DFT results

Ru(0001), with a quarter layer of O in hcp hollows (2×2), surface O atom (bonded to 3 Ru, and to Ti of the adsorbate; 0.4 Å above the adsorbate-free surface's top heavy atom; one of 2 alike) beside reacted TiCl4 (split into Cl3Ti (on O and Ru) and Cl (on Ru)), coverage 0.99 per nm²
functional: r2SCAN+rVV10
remark: other products may be lower
smallest bond length d(O–Ru): 2.19 Å
distance from O to its farthest bonded Ru neighbor: 2.25 Å
r(O_surf–Ti_ads): 1.83 Å